Calculated properties

We ran HSE06 on r2SCAN geometries on a recoiling Al atom in AlAs [F-43m] (bonded to 4 As, 144-atom cell at 0 K, kicked along [-1 -0.72 0.65], 11° from pointing at a bonded neighbour, on a line that passes 0.5 Å from the As atom 2.4 Å ahead, one trajectory after a recoil of 22.6 eV) (remark: not checked against measurements) and found that its E_stored (relaxed defect configuration) is 7.66 eV.